DFT results

Crystal & System & Functional & Remark & Result \\
\hline
an Al vacancy near the interface of pseudomorphic Al0.25Ga0.75N on GaN(0001) & 6.1 Å into the Al0.25Ga0.75N from interface 2, the N face, (000-1), of GaN against Al0.25Ga0.75N, at a site bonded to 4 N & HISS & one site in one model; the same calculation in HSE06 missed its lab check & effective correlation energy U_eff at charge state -1 0.55 eV \\
a Ga vacancy near the interface of pseudomorphic Al0.5Ga0.5N on GaN(0001) & 6.2 Å into the GaN from interface 1, the Ga face, (0001), of GaN against Al0.5Ga0.5N, at a site bonded to 4 N & HSE06 & one site in one model; the defect moves or rebonds away from this site; a broken-symmetry spin state; this method missed its lab check & effective correlation energy U_eff at charge state +2 0.03 eV; effective correlation energy U_eff at charge state +1 -0.25 eV \\
C interstitial near the nitrided SiO2/4H-SiC interface on the polar (0001) and (000-1) faces & 0.4 Å into the 4H-SiC from interface 1, the Si face, (0001), of 4H-SiC against nitrided SiO2, bonded to 4 Si at charge +2, bonded to 4 Si at charge -2 & TASK & one site in one model; the defect moves or rebonds away from this site; the same calculation in HSE06 missed its lab check & effective correlation energy U_eff at charge state 0 0.98 eV; effective correlation energy U_eff at charge state -1 0.47 eV \\
interstitial H near the interface of pseudomorphic Ge on Si(001) & 4.1 Å into the Si from interface 1, bonded to 2 Si at charge +1, bonded to 1 Si at charge -1 & HISS & one site in one model; its depth differs with its charge; the same calculation in HSE06 missed its lab check & effective correlation energy U_eff at charge state 0 -0.28 eV \\
V_P near the interface of a HfO2 layer on the In-terminated InP(001) surface & IF 1, upper cation-terminated (001) InP face against HfO2, depth 8.0 Å in InP, NN: 4 In & r2SCAN & one site in one model; not converged with the cell's size; the same calculation in HSE06 missed its lab check & effective correlation energy U_eff at charge state +2 -0.40 eV; effective correlation energy U_eff at charge state +1 1.12 eV; effective correlation energy U_eff at charge state 0 -0.18 eV \\
Hf-on-Al substitutional defect near the amorphous HfO2/amorphous Al2O3 heterointerface & layer: amorphous Al2O3, distance from interface 1: 0.4 Å, bonded atoms: 5 O & HISS & one site in one model; not converged with the cell's size; the same calculation in HSE06 missed its lab check & effective correlation energy U_eff at charge state 0 0.12 eV \\
O vacancy near the interface between monoclinic ZrO2(001) and amorphous SiO2, ZrO2 on top & layer: amorphous SiO2, distance from interface 2: 3.5 Å, bonded atoms: 2 Si & HSE06 & one site in one model; a nearby site is lower; a lower state of another sort isn't counted; includes a wider rearrangement of the stack; this method missed its lab check & effective correlation energy U_eff at charge state +1 -1.99 eV \\
interstitial hydrogen near the SiO2-on-Si0.75Ge0.25(110) interface, Si0.75Ge0.25 strained to Si & on the a-SiO2 side, 0.4 Å from interface 1, bonds to Si: 1 at charge +1, 1 at charge -1 & HISS & one site in one model; its rebonding leaves an atom further out short of a bond; the same calculation in HSE06 missed its lab check & effective correlation energy U_eff at charge state 0 -1.07 eV \\
As vacancy near the Al2O3/In-terminated InAs(001) interface & IF 1, upper cation-terminated (001) InAs face against Al2O3, depth 5.1 Å in InAs, NN: 4 In & HISS & one site in one model; the defect moves or rebonds away from this site; the same calculation in HSE06 missed its lab check & effective correlation energy U_eff at charge state -2 -0.22 eV \\
interstitial O in non-crystalline In-Ga oxide of metal ratio In:Ga = 1:1 & at a site where it rests at charge 0 as a peroxide ion, with O bonded to Ga at 1.89 Å, In at 2.21 Å, and O bonded to In at 2.15 Å, Ga at 2.27 Å, In at 2.37 Å & DD-PBE0 & a learned potential made the glass; not checked against measurements, and a related check on crystals missed; a single hole may be bound too weakly; one site in one model & effective correlation energy U -0.13 eV \\
interstitial oxygen near the interface of a HfO2/SiO2 stack on Si0.5Ge0.5(001) strained to the Si lattice & in amorphous SiO2, 0.1 Å from interface 1, where the upper (001) face of Si0.5Ge0.5 meets SiO2, in charge state 0 bonded to 2 Si, in charge state -2 to 2 Si & HISS & one site in one model; the defect moves or rebonds away from this site; not converged with the cell's size; the same calculation in HSE06 missed its lab check & effective correlation energy U_eff at charge state -1 -1.16 eV \\
a Si vacancy near the interface of ZrO2/SiO2 on Si(001) & 7.2 Å into the Si from interface 1, the upper (001) face of Si against SiO2, at a site bonded to 4 Si & r2SCAN & one site in one model; a nearby site is lower; a lower state of another sort isn't counted; the defect moves or rebonds away from this site; not converged with the cell's size; the same calculation in HSE06 missed its lab check & effective correlation energy U_eff at charge state -1 0.21 eV \\
O vacancy near the a-Al2O3/ZnO(11-20) interface & layer: amorphous Al2O3, distance from interface 2: 3.5 Å, bonded atoms: 3 Al & HSE06 & one site in one model; a nearby site is lower; a lower state of another sort isn't counted; not converged with the cell's size; a lower structure may be missing; this method missed its lab check & effective correlation energy U_eff at charge state +1 0.34 eV \\
a Ga vacancy near the interface of Si3N4 on the polar faces of Al0.25Ga0.75N & 5.8 Å into the Al0.25Ga0.75N from interface 1, the metal face, (0001), of Al0.25Ga0.75N against Si3N4, at a site bonded to 4 N & HISS & one site in one model; the same calculation in HSE06 missed its lab check & effective correlation energy U_eff at charge state -1 0.59 eV; effective correlation energy U_eff at charge state -2 0.39 eV \\
O vacancy near the interface of HfO2/SiO2 on the (110) surface of Si & within the amorphous SiO2 layer adjoining the upper (110) silicon surface, at a distance of 1.2 Å from interface 1, 2 Si in the site's first shell & TASK & one site in one model; the defect moves or rebonds away from this site; not converged with the cell's size; the same calculation in HSE06 missed its lab check & effective correlation energy U_eff at charge state +1 -1.32 eV; effective correlation energy U_eff at charge state 0 2.64 eV \\
an O vacancy near the interface of amorphous SiO2 on β-Ga2O3(-201) & 1.7 Å into the β-Ga2O3 from interface 1, at a site bonded to 3 Ga & TASK & one site in one model; a nearby site is lower; a lower state of another sort isn't counted; not converged with the cell's size; the same calculation in HSE06 missed its lab check & effective correlation energy U_eff at charge state +1 -0.09 eV \\
interstitial O near the interface of amorphous Al2O3 on amorphous InGa3Zn2O8 & 0.2 Å into the amorphous InGa3Zn2O8 from interface 1, bonded to 1 O at charge +2, bonded to 2 Ga + 2 Zn at charge -2 & HSE06 & one site in one model; includes a wider rearrangement of the stack; the defect moves or rebonds away from this site; its depth differs with its charge; this method missed its lab check & effective correlation energy U_eff at charge state 0 0.35 eV \\
missing As atom near the interface of a HfO2 film on GaAs(110) & GaAs side of interface 1 (upper (110) face, against HfO2), 5.0 Å deep, coordinated by 4 Ga & r2SCAN & one site in one model; the same calculation in HSE06 missed its lab check & effective correlation energy U_eff at charge state +2 -0.34 eV; effective correlation energy U_eff at charge state +1 1.01 eV; effective correlation energy U_eff at charge state 0 -0.01 eV \\
an O vacancy near the interface of SiO2 on relaxed Si0.25Ge0.75(001) & 4.0 Å into the amorphous SiO2 from interface 1, at a site bonded to 2 Si & HSE06 & one site in one model; not converged with the cell's size; this method missed its lab check & effective correlation energy U_eff at charge state +1 -2.02 eV \\
In-on-Si substitutional defect near the amorphous SiO2/amorphous InGaZnO4 heterointerface & layer: amorphous SiO2, distance from interface 1: 5.5 Å, bonded atoms: 4 O & TASK & one site in one model; involves a charge at which the stack's own anions bond to each other; the same calculation in HSE06 missed its lab check & effective correlation energy U_eff at charge state 0 0.51 eV \\
near-interface V_Se in a-Al2O3/1L WSe2 & distance 1.6 Å from interface 1 into the WSe2 monolayer, site bonded to 3 W atoms & r²SCAN+rVV10 & one site in one model; includes a wider rearrangement of the stack; the same calculation in HSE06 missed its lab check & effective correlation energy U_eff at charge state -1 0.60 eV \\
N on O's site near the interface of amorphous Al2O3 on amorphous InGaZnO4 & 5.2 Å into the amorphous Al2O3 from interface 2, at a site bonded to 3 Al & HSE06 & one site in one model; a nearby site is lower; a lower state of another sort isn't counted; includes a wider rearrangement of the stack; not converged with the cell's size; an unsure charge correction; this method missed its lab check & effective correlation energy U_eff at charge state +4 1.66 eV; effective correlation energy U_eff at charge state +3 -1.22 eV \\
N interstitial close to the Si(001)/Si4O5N2 interface & 1.5 Å into Si, measured from interface 2, 3 Si bonds (q = +1), 2 Si bonds (q = -1) & r2SCAN & one site in one model; includes a wider rearrangement of the stack; its rebonding leaves an atom further out short of a bond; the defect moves or rebonds away from this site; the same calculation in HSE06 missed its lab check & effective correlation energy U_eff at charge state 0 0.27 eV \\
interstitial hydrogen near the interface between amorphous ZrO2 and the underlying amorphous Al2O3 & site in a-ZrO2 at 4.2 Å from interface no. 2, bound to 1 O in the +1 state and to 2 Zr in the -2 state & r2SCAN & one site in one model; the H stays a proton, with its electrons on the stack's own atoms; the same calculation in HSE06 missed its lab check & effective correlation energy U_eff at charge state 0 -1.99 eV; effective correlation energy U_eff at charge state -1 2.18 eV \\
interstitial O near the interface of amorphous Al2O3 on bixbyite In2O3(001) & 0.0 Å into the amorphous Al2O3 from interface 2, bonded to 2 Al + 1 O at charge +2, bonded to 4 In at charge -2 & r2SCAN & one site in one model; its depth differs with its charge; the same calculation in HSE06 missed its lab check & effective correlation energy U_eff at charge state 0 1.60 eV \\
interstitial hydrogen close to the interface between HfO2 and GaN(0001) & 1.1 Å into the amorphous HfO2 from interface 1, the Ga face, (0001), of GaN against HfO2, bonded to 1 O at charge +1, bonded to 1 Ga + 1 Hf at charge -1 & r2SCAN & one site in one model; the H stays a proton, with its electrons on the stack's own atoms; its depth differs with its charge; the same calculation in HSE06 missed its lab check & effective correlation energy U_eff at charge state 0 -3.59 eV \\
N-on-O substitutional defect near the amorphous Al2O3/amorphous In3GaZn2O8 heterointerface & layer: amorphous In3GaZn2O8, distance from interface 1: 2.4 Å, bonded atoms: 2 Ga + 1 Zn & TASK & one site in one model; includes a wider rearrangement of the stack; not converged with the cell's size; the same calculation in HSE06 missed its lab check & effective correlation energy U_eff at charge state +3 0.70 eV; effective correlation energy U_eff at charge state +2 0.31 eV; effective correlation energy U_eff at charge state +1 -1.27 eV; effective correlation energy U_eff at charge state 0 0.78 eV \\
interstitial oxygen near the interface between amorphous HfO2 and the underlying amorphous In3GaZn2O8 & depth 0.5 Å in a-In3GaZn2O8 from interface 2, q = 0: 1 Hf, 1 O and 2 Zn neighbours, q = -2: 2 Hf and 1 Zn neighbours & TASK & one site in one model; includes a wider rearrangement of the stack; the defect moves or rebonds away from this site; the same calculation in HSE06 missed its lab check & effective correlation energy U_eff at charge state -1 -0.82 eV \\
interstitial H near the interface of Si3N4 on the polar faces of GaN & 1.0 Å into the amorphous Si3N4 from interface 1, the Ga face, (0001), of GaN against Si3N4, bonded to 1 N at charge +1, bonded to 1 Si at charge -1 & r2SCAN & one site in one model; the defect moves or rebonds away from this site; the same calculation in HSE06 missed its lab check & effective correlation energy U_eff at charge state 0 -2.96 eV \\
interstitial oxygen near the SiO2-on-Si0.5Ge0.5(001) interface, Si0.5Ge0.5 strained to Si & in Si0.5Ge0.5, 0.8 Å from interface 2, bonds to 2 Si in charge state 0, to 2 Si in charge state -2 & HISS & one site in one model; its rebonding leaves an atom further out short of a bond; not converged with the cell's size; its depth differs with its charge; the same calculation in HSE06 missed its lab check & effective correlation energy U_eff at charge state -1 -1.97 eV \\
interstitially incorporated C close to where the Al2O3 film meets the 4H-SiC(0001) substrate & a-Al2O3 on 4H-SiC(000-1), C face, interface 2, 0.5 Å into the Al2O3, neighbours 1 C, 3 Si at q = +2, 2 Al, 1 C, 1 Si at q = -4 & HSE06 & one site in one model; includes a wider rearrangement of the stack; its depth differs with its charge; this method missed its lab check & effective correlation energy U_eff at charge state +1 -0.48 eV \\
interstitial oxygen near the interface between amorphous HfO2 and the underlying amorphous SiO2 & site in a-HfO2 at 3.4 Å from interface no. 2, bound to 2 O in the +2 state and to 4 Hf in the -2 state & HSE06 & one site in one model; its depth differs with its charge; this method missed its lab check & effective correlation energy U_eff at charge state 0 2.58 eV \\